Compound & Case & Functional & Remark & Energy (enthalpy) relative to AcBbA BcCaB stacking [meV per unit cell] & vdW gap d_vdW (atomic plane to atomic plane) [Å] \\
\hline
bilayer of α-In2Se3 (fourfold side down) on α-In2Se3 (fourfold side up) in AcBbA AbBcA stacking & out-of-plane pressure of 2 GPa, stacking labeled bottom to top, anions in uppercase & DFT (LDA) & not checked against measurements; a layer's own planes slip at some shifts, so it may keep its form only by symmetry & 223.67 & 3.426 \\